First-principles data

We ran r²SCAN on Ba₂LuO₃Br (P4/nmm) and found that its NN Lu–O separation is 2.08 Å, its NN Ba–O separation is 2.53 Å and its NN Lu–Br separation is 3.26 Å.

We ran r²SCAN on Mg₂Ru₂SnGe (P4mm) and found that its NN Ru–Ge separation is 2.48 Å, its NN Ru–Sn separation is 2.66 Å and its NN Mg–Ru separation is 2.75 Å.

When Sb5Se5S2 (C2/m) is calculated with r²SCAN+rVV10, the NN Sb–S separation is 2.61 Å and the NN Sb–Se separation is 2.66 Å.

When CaBiF₅ (P2₁/c) is calculated with r²SCAN, the NN Bi–F separation is 2.17 Å and the NN Ca–F separation is 2.25 Å.